Simulation summary

Formula	Functional	Remark	Overall diffusion activation energy (migration plus any defect formation) [eV]
Sn diffusion in bulk Rh	DFT (PBEsol)	the same calculation in r2SCAN missed its lab check	3.75